Computed values

LaTaO4 in P-4m2, no. 115 | HSEsol | theoretical smallest direct gap 3.932 eV
Sr2TiSnO6 in Pmm2, no. 25 | GGA-PBEsol | volume 12.6 Å³ per atom
NbMoGa10 in R-3, no. 148 | WC | density of states within about 0.4 eV of the Fermi level 0.250 states/eV per atom
C3Si in P-4m2, -1% biaxial strain in the (001) plane | RPBE | lowest optical phonon at the zone centre (negative if imaginary) 474.2 cm⁻¹ | mean electronic relative permittivity 7.212
SnGe3 in P3m1, no. 156, uniaxial strain ∥ [0001]: -0.5% | GFN1-xTB (tight binding) | volume 26.2 Å³ per atom
Ti3VSi2Ge2 in Pmmm, no. 47, external pressure of 8 GPa | PET-OMAD-S (machine-learned potential) | volume 13.7 Å³ per atom
NiAgSi4 in P4/mmm, no. 123, -3% biaxial strain parallel to (001) | GGA-PBE | density of states within about 0.2 eV of the Fermi level 0.390 states/eV per atom
PbMg2Se3 in P-3m1, no. 164 | PET-MAD-S 1.6 (machine-learned potential) (remark: without LO-TO splitting) | highest zone-center phonon frequency 308 cm⁻¹